DFT results

| Compound | Case | Functional | Remark | Result |
|---|---|---|---|---|
| gaseous LaMe | name: methyllanthanum | r2SCAN-D4//ωB97X-D3(BJ) | not checked against measurements | adiabatic ionization energy 5.40 eV; vertical electron affinity 0.56 eV; adiabatic electron affinity 0.63 eV; anion vertical detachment energy 0.62 eV |
| gaseous ReO3Me | name: methyltrioxorhenium | B2GP-PLYP-D3(BJ)//ωB97X-D3(BJ) | not checked against measurements | adiabatic ionization energy (the cation is rearranged) 10.38 eV; vertical electron affinity 0.64 eV; adiabatic electron affinity 1.13 eV; anion vertical detachment energy 1.39 eV |